r²SCAN+D4 gives (BrCl)(ICl) (space group Cm) a formation enthalpy of -0.14 eV per atom. r²SCAN+U predicts that MnMo2O6 (space group Pnnm) has a formation enthalpy of -2.03 eV per atom. r2SCAN meta-GGA gives KCaMoS<sub>3</sub> (space group C2/m) a formation enthalpy of -1.42 eV per atom. r2SCAN meta-GGA predicts that K<sub>2</sub>PdAs<sub>2</sub> (space group Cmcm) has a formation enthalpy of -0.44 eV per atom. r2SCAN meta-GGA predicts that LiFeGe (space group Cmcm) (non-spin-polarized) has a formation enthalpy of 0.14 eV per atom. DFT (PBE) predicts that tetragonal BaFe<sub>2</sub>As<sub>2</sub> has a formation enthalpy of -0.58 eV per atom. r2SCAN meta-GGA predicts that Cs<sub>5</sub>MnO<sub>4</sub> (space group P-1) has a formation enthalpy of -1.45 eV per atom. In the lab, MoO3 (Pnma) shows a formation enthalpy of -757.38 kJ/mol, or -1.9624 eV/atom. r²SCAN+rVV10 gives MoO<sub>3</sub> (space group Pm) a formation enthalpy of -2.05 eV per atom.